First-principles data

tricobalt tetrasulfide in Fd3̄m | r2SCAN | max. atomic moment: 2.02 μB | magnetization: 0.00 T | energy gain of the FM state over the most stable alternative spin configuration: -123 meV per magnetic atom
HfLa₂O₄ in P3m1 | r2SCAN (remark: the magnetic order is undecided) | magnetic moment per atom: 0.04 Bohr magnetons per atom
Si₂VW in Pm | r2SCAN (remark: the magnetic order is undecided) | max. atomic moment: 1.21 μB | magnetization: 0.00 T | spin polarization ratio at the Fermi energy (absolute value): 0.00 % | energy gain of the FM state over the most stable alternative spin configuration: -4 meV per magnetic atom
GaIr₂Mn₄Os in I4/mmm | r2SCAN | E_f: -0.36 eV atom⁻¹
BiFeInTe₄ in Pc | r2SCAN+rVV10 | ρ: 6.29 g cm⁻³ | energy above the lowest-energy combination of other phases: 43 meV per atom | energy of cohesion: 3.11 eV atom⁻¹
Mg₃PSb in Pba2 | HSE06+D3 | computed energy gap: 1.72 eV
CrIr₂MoO₁₀ in P1 | r2SCAN | ρ: 7.67 g cm⁻³ | energy of cohesion: 5.06 eV atom⁻¹ | DOS(EF): 0.372 per eV per atom
CuAu2TiSe4 in P2/m | r2SCAN+rVV10 | E_f: -0.48 eV atom⁻¹